Calculated properties

formula  case  method  remark  energy of the transition state relative to the neutral dangling bond alone and NH3 in the gas [eV]
a Si dangling bond (backed by two O and one Si) near the interface of SiO2 on Si(110)  1.4 Å into the amorphous SiO2 from interface 1, total charge 0, reaction: Si• + NH3 → Si-NH2 + H  LC-ωPBE  one path at one site in one model; the released atom ends up bonded, not free; an end point may not be fully relaxed; more than one step, with one saddle converged; not checked against measurements  0.64